At the r2SCAN meta-GGA level, the Sc₂PdCu (100) surface [P4/mmm, tetragonal] (top layer a half layer of Sc, then PdCu) shows a Δz of surface Sc (positive away from the slab center) of -0.20 Å.